Computed values

PBE gives a substitutional Ge impurity at the P site in NaSnP (#36) (at a (10-10) biaxial strain of +1% (ordered structure's axes), site fraction 1/8) a unit-cell edge length a of 3.971 Å, a lattice parameter b of 6.843 Å, a lattice constant c of 11.86 Å, an average distance from the impurity site to the 6 nearest atoms of 2.866 Å and a lattice volume change on a per-atom basis of 0.832 %.